When H2 adsorbed on bare monoclinic ZrO2(-111) (coverage 0.75 per nm², intact) is calculated with r²SCAN+rVV10, the shortest bond from adsorbate H to surface Zr is 2.53 Å and the largest change in H-H bond length on adsorption is 0.010 Å.
We ran rev-vdW-DF2 on SiH3CH3 adsorbed on Si-terminated ZrSi2(021) (axes c < a < b) and found that its shortest bond from adsorbate H to surface Zr is 2.11 Å, its C-H bond length within the adsorbate is 1.10 Å, its C-Si bond length within the adsorbate is 1.87 Å and its longest Si-H bond length within the adsorbate is 1.53 Å.